Calculated properties

Within MS1, the (010) surface of Sr3Pd2As3 (Cmcm) (11.2 Å film) is found to have a work function of 3.2 eV.

Within PBEsol, the point defect Bi_As in GaRh2BaAs (I4mm) (1-in-5 replacement) is found to have a density of states within about 0.4 eV of the Fermi level of 0.388 states/eV per atom.

Within PET-MAD-S 1.6 (machine-learned potential), Rh2W (I4_1/amd) is found to have a volume of 14 Å³/atom.

A neutral Cu vacancy in SrCu3O4 (Pm-3n) (32-atom cell) was studied in HSE06, where its density of states within about 0.4 eV of the Fermi level equals 0.244 states/eV per atom.

The (110) surface of Sr2MgAg (P4/mmm) (8.3 Å film) was studied in r2SCAN, where its work function equals 2.6 eV.

SnNi2LaP (100) (P4/nmm) (film 6.4 angstroms in thickness) was studied in vdW-DF-cx (remark: doubtful: it includes the strain energy of another functional's geometry), where its surface energy equals 1.5 J/m2.

ZrCu2S3 (001) (C2/m) (film 6.4 angstroms in thickness) was studied in PBEsol, where its surface energy equals 0.5 J/m2.

Within PBEsol, Cu7Ag2 (I4/mmm) is found to have a formation energy of 0.1 eV/atom.

Au3Ag5Hf2 (Amm2) was studied in PBEsol (remark: doubtful: it relaxed to a cell whose proportions differ from the given one's by over 8%), where its volume equals 18 Å³/atom.

A neutral Y vacancy in La5Y3S8 (R-3m) (32-atom cell) was studied in HSE06, where its calculated gap between filled and empty levels equals 0.000 eV.

Within r2SCAN+D3(BJ), a two-dimensional (2D) nanosheet of aluminum monoselenide (AlSe) (P6_3mc) (4 monolayers) is found to have an electron affinity of 3.9 eV.

The point defect Ag_Al in B2 nickel monoaluminide (Pm-3m) (1-in-16 replacement) was studied in AM05 (remark: doubtful: it includes the strain energy of another functional's geometry), where its substitution energy equals 1.7 eV.

Within r2SCAN+D3(BJ), Zr3HfSe8 (R-3m) is found to have a lattice constant a of 7.560 Å and a lattice constant c of 19.01 Å.

Within PBEsol, CdBeO2 (110) (I-42d) (film 9.8 angstroms in thickness) is found to have an electron affinity of 4.3 eV.

The (10-10) surface of Mg3Y3Rh2Zn (P-62m) (19.2 Å film) was studied in r2SCAN, where its density of states within about 0.2 eV of the Fermi level equals 0.651 states/eV per atom.

The (100) surface of Cd5Se2Te3 (Imm2) (9.0 Å film) was studied in r2SCAN+D4, where its calculated band gap equals 1.8 eV. In the lab, bulk CdSe0.4Te0.6 (alloy) shows a band gap of 1.32 eV (minimum of gap versus composition).